Within r²SCAN+rVV10, P-3m1 Ba5Ta4O15(0001) on P3121 AlAsO4(0001) is found to have a separation work of 1.58 J m-2, a minimum distance across the interface d_min of 1.76 angstrom and an interfacial dipole of -2.53 eV.
a R3̄ MgPdF₆(0001)/R3̄ calcium hexafluoroplatinate (011̄2) stack was studied in r²SCAN+rVV10, where its separation work equals 0.292 J m-2, its minimum distance across the interface d_min equals 2.01 angstrom and its interfacial dipole equals 0.296 eV.